Simulation summary

HfO2/SiO2/(110) Si heterostructure, Hf atom (bonded to 5 O at 1.88 to 2.10 Å; 4.0 Å into the amorphous HfO2 from the SiO2/HfO2 interface nearest the channel's lower face) in a stack by r2SCAN ΔSCF on HSE06 geometries (remark: atoms' shifts narrowly missed their lab check; one small model of the interface; a final state kept from drawing electrons into an empty level; the frozen core made Hf's shifts 21% too large in test molecules) => ΔBE(Hf 4f) vs. the amorphous HfO2 interior mean -0.37 eV
a-InZnO (In:Zn = 1:1), Zn atom (bonded to 4 O at 1.92 to 2.11 Å), defect-free, melt-quenched sample 1 by LAK on r2SCAN geometries (remark: such values missed their lab check; a learned potential made the glass) => ⁶⁷Zn quadrupole coupling constant (C_Q) 24.8 MHz
bare anatase TiO2(101), ligand transfer O* + SO2Cl2 → O-SO2Cl* + Cl*, which hands Cl to a top Ti atom (originally bonded to 5 O), 1.55 nm² surface cell by r2SCAN+rVV10 (remark: not checked against measurements) => initial-state adsorption energy E_ads (negative values indicate binding) -0.67 eV, reaction energy referenced to the separated reactants -1.64 eV, energy change of reaction from isolated reactants to product, best site found -2.02 eV
Cl-adsorbed Cu(111) (θ = 1.5 Cl/nm², initially adsorbate-free surface), removal of one surface atom as Cu(g), 0.66 nm² surface cell by rev-vdW-DF2//r2SCAN+rVV10 (remark: not checked against measurements; an upper bound) => lowest removal energy found among the sites, with any ligands supplied by the surface 4.17 eV
NH-terminated TiN(111) (1 ML of NH on the sites of the next N layer), surface N atom (bonded to H and 3 Ti, and to Ti of the adsorbate; 0.1 Å above the adsorbate-free surface's top heavy atom; one of 2 alike) beside the adsorbed product of the step N-H* + TiCl4 → N-TiCl3* + HCl, adsorbate coverage of 1.08 per nm² by RPBE ΔSCF on r2SCAN+rVV10 geometries (remark: its lab check passed, but had no case like this; an idealized termination; the product may have lower forms) => EB(N 1s) (EF = 0, calibrated to one experimental line) 396.87 eV, N 1s BE shift from the substrate signal -0.35 eV
Ru (P63/mmc), free-standing 0.7 nm thick (10-10) film, 6 atomic layers, both faces Ru-terminated and cut 0.78 Å above the next layer, with 8.7 O atoms/nm² adsorbed in an ordered layer on the top face by DFT-r2SCAN (remark: not checked against measurements; magnetic here, unlike the bulk, perhaps spuriously) => energy of adsorption per oxygen atom from 1/2 O2, negative when bound, neglecting zero-point vibrations -2.57 eV
O vacancy in amorphous Ga–Zn–O with a cation ratio Ga:Zn of 5:1 by HISS (remark: a learned potential made the glass; not checked against measurements) => standard deviation of the (+2/0) charge transition level over sites 0.34 eV, transition energy E(+2/0), standard deviation over sites, after any downhill jump in each charge state 0.32 eV, site-to-site standard deviation of the ε(+2/0) charge-transition level, both charge states at the same site 0.33 eV
wolfram (Im-3m), ledge along [1-10] on the (110)-oriented surface, no reconstruction, monolayer-high by LDA on rescaled PBEsol geometries (remark: the same calculation in r2SCAN+rVV10 missed its lab check) => step energy per unit length normalized to that of the step along [1-11] 1.13, isolated-step energy per unit length (extrapolated from terrace widths of 4.7 to 14.2 Å) 237.8 meV/Å
single Rh atom on suspended 1H-MoS2 monolayer with a nearest opposite-face pair of S vacancies at 2% biaxial tension, where the adatom comes to rest by r2SCAN+rVV10 => Bader effective charge of Rh, positive for electron loss -0.17 e, μ_Rh (Hirshfeld) 0.79 μB, M_tot 1 μB, shortest Rh-Mo distance 2.55 Å
a-Al2O3 on monolayer MoS2, O atom (bonded to 3 Al at 1.79 to 1.83 Å; 3.0 Å from the defect's centre; 2.3 Å into the amorphous Al2O3 from the interface) at an O dangling bond (backed by one Al) (charge +1; 0.2 Å into the amorphous Al2O3 from the interface) in a stack by PBEsol ΔSCF on HSE06+D3(BJ) geometries (remark: atoms' shifts narrowly missed their lab check; one small model of the interface; atoms move off their sites) => change in the same atom's O 1s binding energy on introducing the defect -0.12 eV, O 1s initial-state shift referenced to the same atom without the defect -0.06 eV, final-state contribution to the O 1s core-level shift relative to the same atom without the defect -0.06 eV
freestanding Hf0.5Zr0.5O2 membrane with (001) faces and 6 cation layers, derived from the antipolar orthorhombic Pbca polymorph, indexed with a = 10.0 Å, b = 5.2 Å, c = 5.1 Å, alternating Hf/Zr planes, -3% in-plane biaxial strain, unpassivated by one-shot HSE06 on r2SCAN+rVV10 orbitals and geometries (remark: not checked against measurements) => surface energy γ (mean of both faces, relative to the equally strained crystal) 1.75 J/m2, E_rel (ref. bulk m-phase, P21/c, at zero strain) 598.4 meV per cation, energy of the corresponding bulk at the same strain with respect to unstrained monoclinic (P21/c) bulk 149.1 meV per cation
gas-phase SiF4⁺ production via e⁻ + SiF4(NH3) → SiF4⁺ + NH3 + 2e⁻ by CCSD(T)//ωB97X-D3(BJ) (remark: not checked against measurements) => thermodynamic threshold (T = 0 K) 15.82 eV
gas-phase reaction SiMe3(NHiPr) → SiHMe3 + HN=CMe2 by PBE0-D3(BJ) (remark: not checked against measurements) => ΔrH(298 K) 140.4 kJ/mol, entropy change of the reaction at 298 K and 1 bar 164 J/(mol K)
gaseous AlBr3(NHMe2), name: tribromo(dimethylamine)aluminium by ωB97M-V without VV10//ωB97X-D3(BJ) => μ 6.49 D
hydroxylated (-111) surface of monoclinic HfO2 with 2.3 terminal and 2.3 bridging OH groups per nm², S atom (in ClOS; bonded to O and Cl, and to O of the surface) of reacted SOCl2 (split into ClOS (on Hf and O) and Cl (on Hf)), adsorbate coverage of 0.76 per nm² by HSE06 ΔSCF on r2SCAN+rVV10 geometries (remark: not checked against measurements; other products may be lower; less sure, as electrons probably drifted into a level that the hole pulls down) => S 2p3/2 core-level shift relative to S bonded to O and 2 Cl in gas-phase SOCl2 -1.57 eV
NH2/NH-terminated amorphous Si3N4 (4.3 NH2/nm², 4.3 NH/nm²), ethanol adsorbed, 1.16 nm² supercell by ωB97M-V//r2SCAN+rVV10 (remark: not checked against measurements; one patch of a glass that a learned potential made; the slab has a lower form) => adsorption energy for molecular (undissociated) adsorption, negative if favourable -0.84 eV
4H-carborundum (P63mc), complex of an interstitial H atom and a vacancy on the Si sublattice, polytype 4H, defect charge -1, total spin 1, occupying the hexagonal silicon lattice site, point group close to C3v by r2SCAN on HSE06 geometries (remark: such values missed their lab check; not corrected for spin contamination) => ZFS parameter D (spin-spin only) 2055 MHz, magnitude of the zero-field splitting parameter E (spin-spin contribution only) 0.00 MHz
F⁻ attack on a Si(OH)F2-OSiH3 cluster representing SiO2 with Si–O bond rupture in aqueous medium, 1 further explicit water, etchant at 1 mol/L, associative path by PBE0-D3(BJ)/SMD//B3LYP-D4 (remark: this method missed its lab check; with so few waters the separated reactants lie too high, so the etchant seems too reactive) => ΔGRC relative to isolated reactants (T = 25 °C) -27.2 kJ/mol, Gibbs free energy of the first transition state (Si-F bond formation) relative to the separated reactants at 25 °C -4.5 kJ/mol, G_rel of the intermediate (adduct, 25 °C, separated reactants as reference) -48.7 kJ/mol, Gibbs free energy of TS2 (Si–O bond cleavage with H transfer) relative to the separated reactants at 25 °C 24.9 kJ/mol, product-complex free energy at 25 °C, referenced to the free reactants -41.1 kJ/mol
tantalum heminitride (P-31m), Al_i migration by PBEsol on r2SCAN geometries (remark: not checked against measurements) => barrier to migration parallel to the (001) plane 1.56 eV, migration energy for three-dimensional diffusion 2.26 eV, E_sol of Al at the highest saddle point (μ_Al = E_bulk) 7.83 eV, energy cost of the true interstitial over the most stable form, where it replaces a host atom on its site 0.11 eV, Em for the direct interstitial mechanism, solute never residing on a host site 1.44 eV
bare (100)-oriented germanium surface with asymmetric dimers in a primitive (2×2) pattern, surface Ge atom (bonded to 3 Ge, and to N of the adsorbate; 0.5 Å below the adsorbate-free surface's top heavy atom) beside intact adsorbed SiMe3(NMe2), adsorbate coverage of 0.78 per nm² by HSE06 ΔSCF on r2SCAN+rVV10 geometries (remark: its lab check passed, but had no case like this; a 3p hole stands in for the 3d one) => Ge 3d5/2 XPS binding energy referred to the vacuum level of the surface before adsorption and calibrated to a single measured peak 34.24 eV, Ge 3d5/2 BE shift from the substrate signal 0.42 eV
low-density amorphous InGaZnO4 (5.24 g/cm³), Zn atom (bonded to 4 O at 1.93 to 2.03 Å) (the higher in coupling of 2 such), defect-free, melt-quenched sample 5 by LAK on r2SCAN geometries (remark: such values missed their lab check; a learned potential made the glass) => ⁶⁷Zn quadrupole coupling constant (C_Q) 29.5 MHz
the reaction Rh(EtCp)(cod)* → Rh(cyclo[CH2CH2CHCHCH2CHCHCH])(EtCp)* + H* on Rh(111), cod: 1,5-cyclooctadiene by harmonic transition-state theory on RPBE//rev-vdW-DF2 => log10 of the backward rate constant in site⁻¹ s⁻¹ at 300 °C and unit coverages 3.9, log10 of the reactive uptake coefficient per gas-surface collision at T = 300 °C -14.5
intermediate formed when MoF6 undergoes gas-phase ligand exchange with AlCl3 to yield MoClF5 and AlCl2F, singlet, with both the reactant and the product bonds by PBE0-D3(BJ)//ωB97X-D3(BJ) (remark: not checked against measurements) => enthalpy minus the summed enthalpies of the isolated reactants, all at 298 K -38.2 kJ/mol
a-SiO2 with an OH site density of 4.1 sites/nm², reaction [C5H9O2]* + HfCl4 → Cl* + [C5H9O2]HfCl3 at a full inhibitor layer of pivalic acid (bound by tBuCOOH + OH* → C5H9O2* + H2O; 2.8 per nm²), less one molecule per cell,, 1.45 nm² periodic slab, gas held at 10 Pa by transition-state theory on optB88-vdW//r2SCAN+rVV10 (remark: not checked against measurements; one patch of a glass that a learned potential made; the slab has a lower form; with estimated vibrations) => base-10 logarithm of the unimolecular rate constant from the adsorbed state in s⁻¹ at 250 °C -2.1
H2O adsorbed on AlN(0001), with NH2 on three in four of the top Al atoms and NH3 on the rest, coverage 1.00 per nm², intact by RPBE-D3//r2SCAN+rVV10 (remark: not checked against measurements; the slab has an unscreened polarization field) => binding energy to the surface (negative if bound) -0.32 eV
anatase TiO2:Y,W (2 Y and 1 W at Ti sites, 8-formula-unit cell), lowest-energy configuration found, zero stress, space group P1 by r2SCAN+rVV10 (remark: not checked against measurements; the anatase cell is partly reconstructed) => O character of the VBM 0.94, Ti character of the CBM 0.93
aluminium antimonide, Al-site Cr by r2SCAN+rVV10 => unpaired-spin count for q = +1 2, unpaired-spin count for q = 0 3, unpaired-spin count for q = -1 4, unpaired-spin count for q = -2 5, local magnetic moment on the Cr atom in charge state +1, within its PAW sphere 3.04 μB, local magnetic moment on the Cr atom in charge state 0, within its PAW sphere 3.21 μB
gaseous Mo(iPr)Cl5 by PBE0-D3(BJ) => central-atom-to-ligand Mo-C distance 2.267 Å, d_min(Mo-Cl), central atom to ligand 2.256 Å, r_max(Mo–Cl), central atom to ligand 2.370 Å, IAO charge on the central Mo 1.18 e, q(Mo) of the central atom from Bader analysis 2.07 e
a free-standing (001) film of 4 cation layers cut from polar orthorhombic (Pca21) ZrO2, polar axis c, in-plane lattice relaxed, with areas as cut, bare, faces named by its polarization as cut by one-shot HSE06 on r2SCAN+rVV10 orbitals and geometries (remark: not checked against measurements; the film left that phase as it relaxed, and what it became depends on the search) => surface excess energy per unit area relative to the parent crystal, averaged over both sides 0.731 J/m2, energy with respect to the bulk monoclinic (P21/c) phase 366.7 meV per cation
second transition state in the aqueous cleavage of the Si-C bond of Si(OH)3-CH(SiH3)2 (a cluster model of SiC or SiCO) by acid hydrolysis with H3O⁺, 3 further explicit waters, etchant at 1 mol/L, dissociative path; at this point: Si-C breaks by ωB97M-V/SMD//B3LYP-D4 => Si-C WBO (bond to leaving group) 0.16, IAO partial charge of the central Si 1.96 e, IAO charge q(C) of the leaving atom -1.12 e
Si–N bond cleavage in Si(OH)3-NHBH2 (a cluster model of SiBN) by HF2⁻ in aqueous solution, associative attack at 1 molar etchant, with 3 more water molecules included explicitly by ωB97M-V/SMD//B3LYP-D4 (remark: this method missed its lab check; ωB97M-V's Si-N barriers are far below those from measured etch rates) => gas-phase electronic contribution to the activation free energy at 25 °C 15.5 kJ/mol, continuum solvation contribution to the Gibbs energy of activation at 25 °C -24.6 kJ/mol, ΔZPVE term in ΔG‡ (25 °C) 19.3 kJ/mol, thermal enthalpy contribution to the Gibbs free energy of activation at 25 °C -1.0 kJ/mol, activation entropy term −TΔS‡ at 25 °C 54.9 kJ/mol
zinc-blende SiGe, complex of an interstitial H atom and Ge-site B, an ordered alloy, charge 0, C3v symmetry, local vibrational mode: the 5th highest of 6, 2-fold degenerate, in a phonon gap by DFT-r2SCAN => KE(defect H)/KE(mode) 0.03